Calculated properties

PBEsol gives AuInPd (P6₃/mmc) a volume per atom of 17 Å3/atom.
PET-MAD-S 1.6 (machine-learned potential) gives L11 NiCu (R-3m) (at 6 GPa) a volume per atom of 10 Å3/atom.
PET-OMat-S (machine-learned potential) gives As₂Ga₃In₃N₄ (Cm) a volume per atom of 18 Å3/atom.
LDA gives N₇NbTi₄Zr₂ (R3̄m) a volume per atom of 10 Å3/atom.